TaW3S5Se3 in Cm, V_{S}^0 center (site 5 of 5), supercell size: 24 atoms | r2SCAN+D3(BJ) | average outward displacement of the defect's nearest neighbors: -0.041 Å | largest displacement of a host atom: 0.079 Å
Au2Pd3Sn2 in C2/m, (001) surface, 13.1 Å film | HSE06 | calculated VBM–CBM gap: 0.00 eV
Ba3RuCu2O9 in P-3m1, H_{i}^0 center, supercell size: 30 atoms | LDA | average DOS within approximately ±0.4 eV of the Fermi level: 0.539 states/eV per atom | spin polarization P close to the Fermi level: 19.02 % | M_tot per cell: 2.655 Bohr magnetons | highest spin magnetic moment among all atomic sites: 0.748 Bohr magnetons
langasite-type Ca3Al3Si2TaO14, Ge_{Al} center, 1 in every 9 substituted | r2SCAN+rVV10 | M_tot per cell: 1 Bohr magnetons | highest spin magnetic moment among all atomic sites: 0.190 Bohr magnetons